| Formula | Symmetry | Theory | Phonon energy below which half of the resistivity at 77 K lies [meV] |
|---|---|---|---|
| LaPt2B | P6222 | PBEsol+SOC | 8.7 |
| SrAuIn2Ge | I4mm | PBEsol+SOC | 7.7 |
| Ba2Bi | I4/mmm | PBEsol+SOC | 4.8 |
| SrZn2 | Imma | DFT (r2SCAN) | 9.5 |